Calculated properties

TaNbSi2Sb2 [#99] was studied in r2SCAN, where its Nb NQCC (absolute value) equals 46.1 MHz, its highest Nb NQR frequency equals 7.68 MHz, its zz component of the Si electric-field-gradient tensor in its principal axis system equals -4.86 ×10²¹ V/m² and its EFG asymmetry parameter η at the Si site equals 0.08.
Sr2OBr2 [#72] was studied in r2SCAN+rVV10, where its O NQCC (absolute value) equals 0.940 MHz, its highest O NQR frequency equals 0.259 MHz, its zz component of the Br electric-field-gradient tensor in its principal axis system equals 4.77 ×10²¹ V/m², its EFG asymmetry parameter η at the Br site equals 0.04, its Br NQCC (absolute value) equals 35.6 MHz and its highest Br NQR frequency equals 17.8 MHz.
Within r2SCAN+rVV10, NaMgAuTe2 [#13] is found to have a Mg NQCC (absolute value) of 6.98 MHz, a highest Mg NQR frequency of 2.02 MHz, a zz component of the Te electric-field-gradient tensor in its principal axis system of 30.4 ×10²¹ V/m² and an EFG asymmetry parameter η at the Te site of 0.01.
Zr4Re2N [#227] was studied in r2SCAN, where its N NQCC (absolute value) equals 0.281 MHz and its highest N NQR frequency equals 0.211 MHz.